Computed values

| Compound | System | Theory | Remark | Intrinsic coercive field from max. dE/dP along the path, forward switching [MV/cm] | Homogeneous-switching coercive field from the path's steepest slope, backward [MV/cm] |
|---|---|---|---|---|---|
| Hf$_{0.5}$Zr$_{0.5}$O$_{2}$:Ge (polar orthorhombic, Pca2_1) with Ge on 3.12% of cation sites and 1.56% of O sites vacant, the vacancies uncompensated | cell relaxed to zero stress, single Zr$_{16}$Hf$_{15}$GeO$_{63}$ SQS, all units switched together via the tetragonal structure | r2SCAN | the same calculation in r2SCAN+rVV10 missed its lab check; real films switch at far lower fields | 14.6 | 6.1 |